Computed values

Li4TiSnO6 in C2/m by HSE06 (remark: doubtful: it includes the strain energy of another functional's geometry) => energy of mixing from Li2SnO3 and Li2TiO3 in the Cmmm structure 22.68 meV/atom